When Li3YAs2 (P-3m1) is calculated with GGA-PBEsol, the c44 is 50.32 GPa, the Hill-averaged Poisson ratio is 0.172, the aggregate compressional wave velocity VP is 5.408 km/s, the transverse acoustic velocity vT in polycrystalline form is 3.404 km/s and the Debye temperature from elastic wave velocities is 433.9 K.

When Zr2PdAs3 (P-4m2) is calculated with PET-MAD-S 1.6 (machine-learned potential), the c44 is 15.28 GPa, the Hill-averaged Poisson ratio is 0.362, the aggregate compressional wave velocity VP is 4.593 km/s, the transverse acoustic velocity vT in polycrystalline form is 2.134 km/s and the Debye temperature from elastic wave velocities is 267.9 K.